Calculations on (V_N + H) near the interface of Al0.25Ga0.75N(0001) with overlying Al2O3 (1.5 Å inside Al0.25Ga0.75N from interface 1, Al2O3/Al0.25Ga0.75N on the (0001) Ga face) with DFT-HSE06 (remark: one site in one model; the passivant doesn't stay bonded at the defect; its depth differs with its charge; this method missed its lab check) yield a 69Ga isotropic hyperfine interaction at the main spin-bearing atom, charge state +3 of 2212.9 MHz. Calculations on the Si–N bond-breaking reaction of Si(NH2)F2-NHSiH3 (a cluster representing silicon nitride) with F⁻ and NH4⁺ in water (associative route in 1 M pre-associated etchant with 3 extra explicit solvent waters) with ωB97M-V/C-PCM//B3LYP-D4 (remark: this method missed its lab check; the vibrations don't confirm a saddle) yield a Gibbs free energy of the first transition state (Si-F bond formation) relative to the separated reactants at 25 °C of 37.7 kJ/mol.